DFT results

Cl substituting for N in TaN (P-62m) (1 in 18) was studied in DFT-HSE06, where its N(E) within ~0.4 eV of EF equals 0.157 states/eV per atom.
Within DFT-HSE06, GaTi3C(110) (C2/m) (thickness t = 11.8 Å) (remark: doubtful: it includes the strain energy of another functional's geometry) is found to have a γ_surf of 2.6 J/m^2.
Within DFT-r2SCAN, PtFe4(110) (I4/m) (thickness t = 9.2 Å) is found to have a ⟨dNN⟩ of 2.465 Å, a separation of the film's two opposite outermost atomic planes of 8.377 Å and a min. internuclear distance of 2.407 Å.
HgPd(001) (P213) (thickness t = 5.2 Å) was studied in WC (remark: doubtful), where its N(E) within ~0.2 eV of EF equals 0.364 states/eV per atom.